DFT results

| Compound | Symmetry | Case | Method | Remark | Result |
|---|---|---|---|---|---|
| an extra Cd atom in amorphous SiO2 | - | charge 0, mean over cells' lowest sites | HSE06 on r²SCAN geometries | not checked against measurements; a learned potential made the glass | solution energy (against a free Cd atom) 0.15 eV |
| gas-phase dissociative ionization e⁻ + nBuNH2 → nBu⁺ (rearranged) + NH2 + 2 e⁻ | - | parent molecule: butylamine | B2GP-PLYP-D3(BJ)//ωB97X-D3(BJ) | this method's mean absolute error is over its lab check's limit | thermochemical threshold energy at 0 K 10.55 eV |
| wurtzite AlN with In on 33.3% of the cation sites | - | (0001) film at +2% biaxial strain, one quasi-random Al32In16N48 cell, single domain | r²SCAN+rVV10 | not checked against measurements | piezoelectric constant e33 1.67 C/m²; piezoelectric constant e31 -0.48 C/m²; piezoelectric constant e15 -0.27 C/m²; piezoelectric constant e31,f of a clamped film -1.06 C/m² |
| Hf₀.₅Zr₀.₅O₂:Ba (Pca2₁, 3.12% cation-site substitution, 1.56% of O sites vacant for charge balance) | - | cell and ions relaxed to zero stress, single Zr₁₆Hf₁₅BaO₆₃ SQS cell | r²SCAN+rVV10 | - | volume per cation site 33.83 Å³; mean polar displacement of the anions from their fluorite sites 0.290 Å |
| gaseous SiH3(hfac) | - | name: (hexafluoroacetylacetonato)silane | binary-encounter-Bethe (BEB) theory on Hartree-Fock orbitals with an ωB97M-V threshold | not checked against measurements | total electron-impact ionization cross section at 12 eV 0.162 Å²; total electron-impact ionization cross section at 15 eV 0.795 Å²; total electron-impact ionization cross section at 20 eV 2.80 Å²; total electron-impact ionization cross section at 30 eV 8.30 Å²; total electron-impact ionization cross section at 50 eV 14.6 Å²; total electron-impact ionization cross section at 70 eV 17.2 Å² |
| (011) surface of m-phase (P21/c) Hf₀.₅Zr₀.₅O₂ | - | with water at a chemical potential of -1.0 eV from a free molecule's energy at 0 K, lowest termination found | r²SCAN+rVV10 | this method missed its lab check | surface energy 1.09 J/m² |
| amorphous InGaZnO4 | - | O atom (bonded to 3 In and 1 Ga; 3.26 Å from the defect) at interstitial H (charge +1; as a hydroxyl; nearest metals Zn at 2.5 Å, Zn at 2.5 Å, In at 2.6 Å, In at 2.8 Å and In at 3.1 Å) | HSE06 on r²SCAN geometries | such values missed their lab check; a learned potential made the glass; includes a lasting rearrangement of the glass | quadrupole coupling C_Q of ¹⁷O 3.07 MHz |
| CoCp(CO)2 adsorbed on Si(100)-(2×1), with one Cl on each dimer atom | - | adsorbed as the whole molecule, 0.85 per square nanometre | r²SCAN+rVV10 | - | net Bader charge on the adsorbate 0.02 e; vacuum level shift on adsorption -0.26 eV |
| the reaction COH* → CO* + H* on Ir(111) | - | - | rev-vdW-DF2 | not checked against measurements | reaction energy (each species adsorbed separately) -0.70 eV |
| gas-phase reaction NCCHO → HCN + CO | - | - | RPBE//PBE0-D3(BJ) | not checked against measurements | reaction enthalpy at 298 K -10.2 kJ/mol |
| Ruddlesden-Popper-type Sr₃Sn₂O₇ | - | fully relaxed, space group Cmc2_1, axes of the ideal Ruddlesden-Popper cell with a ≤ b | PBEsol on r²SCAN+rVV10 geometries | not checked against measurements | mean Born effective charge of O along a -2.27 e; mean Born effective charge of O along b -2.27 e; mean Born effective charge of O along c -2.22 e |
| CH3CHCH adsorbed on Si-terminated tetragonal MoSi2(112) | - | - | optB88-vdW//rev-vdW-DF2 | the same calculation in rev-vdW-DF2 missed its lab check | formation energy (against CH4(g) and H2(g)) 2.08 eV |
| Sb4 cluster on Ta(110) | - | before reaction with the surface | GGA-PBEsol | the same calculation in r2SCAN+rVV10 missed its lab check; a much lower form may have been missed | energy of the heaped or upright form less the flat-lying form 4.65 eV |
| pristine Cu₂O(111) | - | ordered monolayer of the sulfonic acid C10H5F17O3S (R-SO3H → RSO3* + H*, R = 1H,1H,2H,2H-perfluorodecyl, H* on a surface anion), molecules packed at 3.23 per nm², 1 to a cell | optB88-vdW on rev-vdW-DF2 geometries | not checked against measurements; a non-stoichiometric surface may be more stable; includes a rearrangement of the surface | reaction energy per molecule (from the uncoated surface and the gas, negative if favourable) -3.54 eV |
| amorphous SiO₂ with a methylated surface, used as a model of SiOCH, having 2.8 Si-CH₃ and 1.4 OH per square nanometer | - | bis(dimethylamino)dimethylsilane adsorbed, cell footprint 1.45 nm², gas pressure set to 10 Pa | transition-state theory on rev-vdW-DF2//r²SCAN+rVV10 | not checked against measurements; one patch of a glass that a learned potential made; the slab may have a lower form | log10 of the equilibrium fractional coverage by the intact molecule, ignoring reactions (250 °C) -6.6 |
| wurtzite GaN with 2.08% B on the cation sublattice | - | cell and ions relaxed to zero stress, single Ga₄₇BN₄₈ SQS cell | HSE06 on r²SCAN+rVV10 geometries | this method missed its lab check | calculated band gap (counting any defect levels) 3.32 eV |
| L10 VRh | - | r²SCAN geometry | LAK + Boltzmann transport with a constant mean free path | the same calculation in r2SCAN missed its lab check; the lattice has imaginary phonons at 295 K in one or more functionals | apparent carrier density from the size of the mean Hall coefficient at 295 K 7.97 ×10²² cm⁻³; Hall mobility at 295 K per nm of mean free path 1.48 cm²/(V s) |
| trimethylgallium adsorbed on an adsorbate-free Ni(111) surface | - | coverage 1.20 per nm², reacted: split into GaCH3 (on Ni) and 2 × CH3 (on Ni), 2 Ga-C bonds opened | r²SCAN+rVV10 | - | shortest bond from adsorbate Ga to surface Ni 2.33 Å; shortest bond from adsorbate C to surface Ni 2.11 Å |
| the reaction cyclo[C(CH3)CH2CH2CHCH]* → MeCpH* + H* on Ru(0001) | - | MeCpH: 1-methylcyclopentadiene | optB88-vdW//rev-vdW-DF2 | not checked against measurements | reaction energy (each species adsorbed separately) -0.39 eV |
| C₂H₅* → C₂H₄* + H* on the Ni/Si-terminated NiSi(010) surface (lattice parameters b < a < c) | - | - | RPBE//rev-vdW-DF2 | - | activation barrier from the adsorbed reactant 1.47 eV |
| F at an interstitial site in amorphous In-Zn oxide (In:Zn = 1:1 at. ratio) | - | fluoride site at q = -1, bond lengths F–Zn 2.06 Å, F–In 2.40 and 2.46 Å, Fermi level at the CBM, relative to ½F₂ | HSE06 hybrid DFT | a learned potential made the glass; not checked against measurements; one site in one model | formation energy (charge -1) -2.78 eV |
| RhCl₃ + H → RhCl₂ + HCl reaction with all species adsorbed on Rh(111) | - | - | harmonic transition-state theory on optB88-vdW//rev-vdW-DF2 | the same calculation in rev-vdW-DF2 missed its lab check on barriers; only an estimate, as no saddle converged | log10 of the forward rate constant in s⁻¹ (200 °C, per site at unit coverages) 0.6; log10 of the forward rate constant in s⁻¹ (300 °C, per site at unit coverages) 2.9; log10 of the forward rate constant in s⁻¹ (400 °C, per site at unit coverages) 4.6; log10 of the backward rate constant in s⁻¹ (300 °C, per site at unit coverages) 12.1 |
| clean TiN(100) surface | - | surface Ti atom (bonded to 5 N, and to I of the adsorbate; 0.1 Å below the adsorbate-free surface's top heavy atom) beside intact adsorbed EtI, adsorbate coverage of 0.86 per nm² | RPBE ΔSCF on r²SCAN+rVV10 geometries | its lab check passed, but had no case like this | core-level Ti 2p3/2 binding-energy shift (relative to the substrate's own line) 0.06 eV |
| titanium disilicide | Cmcm | at stoichiometry | r²SCAN + transition-state theory with r²SCAN vibrations | this method missed its lab check on diffusion in compounds; leaves out a mechanism that could be faster; a lower path may exist | Arrhenius activation energy at 300 °C of the net-transport (not tracer) diffusivity of whole formula units (along b) 5.12 eV; log10 of the net-transport (not tracer) diffusivity of whole formula units in cm²/s at 100 °C (along b) -66.6; log10 of the net-transport (not tracer) diffusivity of whole formula units in cm²/s at 300 °C (along b) -42.5; log10 of the net-transport (not tracer) diffusivity of whole formula units in cm²/s at 400 °C (along b) -35.8; prefactor of the net-transport (not tracer) diffusivity of whole formula units (along b) 300 cm²/s; activation volume of the net-transport (not tracer) diffusivity of whole formula units (along b) 1.78 atomic volumes |
| gas-phase reaction Ga(OEt)3 + H2S → Ga(OEt)2(SH) + EtOH | - | - | transition-state theory on CCSD(T)//PBE0-D3(BJ) | not checked against measurements; the reactants first form a complex; the barrier from the reactants' complex may be much higher | log10 of the rate per molecule in s⁻¹ under 100 Pa of the co-reactant (200 °C) 3.8; log10 of the rate per molecule in s⁻¹ under 100 Pa of the co-reactant (300 °C) 3.5; log10 of the rate per molecule in s⁻¹ under 100 Pa of the co-reactant (400 °C) 3.3 |
| the gas-phase dissociative ionization e⁻ + SnMe2Br → SnMe2⁺ + Br + 2 e⁻ | - | - | B2GP-PLYP-D3(BJ)//ωB97X-D3(BJ) | not checked against measurements | thermochemical threshold energy at 0 K 10.10 eV |
| zinc-blende indium phosphide | - | F on the P site (F(P)), q = +2, F displaced from the lattice site after relaxation | GGA-PBEsol | - | distance from F to In (the 2 nearest In among the neighbors of F and of its starting site) 2.26 Å; distance from F to In (the 3rd to 4th nearest In among the neighbors of F and of its starting site) 3.46 Å |
| amorphous multicomponent oxide with In, Ga and Zn cations in a mole ratio of 1:1:2 | - | Ga atom (neighbours O at 1.85, 1.86 and 1.86 Å; H at 1.58 Å; nearest metal Zn at 2.89 Å; 1.58 Å from the defect) at interstitial H (charge -1; as H on metal; nearest metals Ga at 1.6 Å, Zn at 2.1 Å, Zn at 3.0 Å, In at 3.2 Å and Zn at 3.3 Å) | r2SCAN meta-GGA | not checked against measurements; a learned potential made the glass; usually not the lowest form at this charge; includes a lasting rearrangement of the glass; without the cell's charged background, about 0.2 eV higher per unit of positive charge; with the core hole its sign may differ | initial-state Ga 1s binding-energy shift (relative to its element's mean in the defect-free film) 0.07 eV; initial-state Ga 1s binding-energy shift (relative to the same atom without the defect) 0.35 eV |
| the aqueous cleavage of the Hf-O bond of Hf(OH)3-OAl(OH)2(H2O) (a cluster model of doped or mixed HfO2) by HF2⁻ | - | 3 further explicit waters, etchant at 1 mol/L, a path on which the metal first binds the new group | ωB97M-V/SMD//B3LYP-D4 | this method missed its lab check; includes the metal's uptake of water; the metal may hold too few waters; forms with a further bridge, which can be much lower, were left out | electronic energy of the product complex relative to the separated reactants -217.2 kJ/mol |
| amorphous Si₃N₄ film surface with NH₂ and NH site densities of 4.3 and 4.3 nm⁻², respectively | - | reaction N-H* + MoO2Cl2 → N-MoO2Cl* + HCl at a full inhibitor layer of butyltrihydroxysilane (bound by Si(nBu)(OH)3 + NH2* → SiC4H11O3* + NH3; 3.4 per nm²), cell footprint 1.16 nm² | rev-vdW-DF2//r²SCAN+rVV10 | not checked against measurements; its edge-sharing tetrahedra may be unusually reactive; one patch of a glass that a learned potential made; other bonds change too; the slab has a lower form | reaction energy (from the separated reactants to the adsorbed products) 0.87 eV |
| ScNi₄Sn | F4̄3m | r²SCAN geometry | HSE06 hybrid DFT | - | ballistic conductance per area (across the (001) plane) 0.489 ×10¹⁵ S/m²; ballistic conductance per area (across the (110) plane) 0.525 ×10¹⁵ S/m²; ballistic conductance per area (across the (111) plane) 0.533 ×10¹⁵ S/m² |
| borophosphosilicate glass with three B and two P to 14 Si (modelled as Si28B6P4O75) | - | reaction P-O + HF → P-F + H-O of one molecule with one P-O bond, at one 1.56 Å bond picked for a low transition state, with the attacked P bonded to 4 O, and the leaving O to 1 P and 1 Si at an angle of 147° to the bond | r²SCAN on r²SCAN+rVV10 geometries | barely checked against measurements; the glass is a bond-switching model; other bonds change too; probably about 0.2 eV too low, to judge by coupled cluster on molecules; the highest of 3 saddles; the H passes by way of another atom; a higher saddle may lie on the way | transition-state energy (relative to the free gas and the empty glass) 0.49 eV; activation barrier (from the molecule's lowest state beside the bond) 0.76 eV |